Computed values

Crystal; Space group; System; Method; Remark; Result
rhombohedral CdGa4Sb4Te; R3m; -; DFT-r2SCAN; -; volume per atom 30.0 Å³ per atom
TaMnIr2; I-4m2; -; DFT-HSE06; not the ground state; lowest zone-center optical phonon frequency (negative if imaginary) 109.9 cm-1
orthorhombic In2AlBN4; Amm2; -; PET-OMAD-S (machine-learned potential); without LO-TO splitting; ω_max(Γ) 811 cm-1
rhombohedral In4Ga3P3As4; R3m; -1.5% uniaxial strain along [0001]; DFT (LDA); -; theoretical band-gap energy 0.00 eV
rhombohedral Sr2CuSi; R3m; on the lattice of Sr2CuGa; HISS; -; "electronic density of states near the Fermi level (within about 0.2 eV) 0.429 states/eV per atom; spin polarization near the Fermi level 16.04 %; max. atomic spin moment ms 0.063 Bohr magnetons"
hexagonal CoWP2; P63/mmc; -; DFT-PBEsol; -; E_form -0.63 eV per atom
orthorhombic Al4As3Sb; Pmm2; -; DFT-HSE06; -; theoretical band-gap energy 1.46 eV
tetragonal InGa2Al; P4/mmm; -; OFR2; -; electronic density of states near the Fermi level (within about 0.2 eV) 0.433 states/eV per atom
rhombohedral ZnPS3; R-3; -; r2SCAN+D3(BJ); -; volume per atom 19.6 Å³ per atom
tetragonal MgCdZn2S4; I-42m; -; PET-MAD-S 1.6+D3(BJ) (machine-learned potential); -; volume per atom 21.3 Å³ per atom
rhombohedral LaNiCuGa; R3m; -; DFT-HSE06; -; Debye temperature (elastic) 267.2 K
Zr2PdP3; P-4m2; -; DFT-PBEsol; -; lowest zone-center optical phonon frequency (negative if imaginary) 68.76 cm-1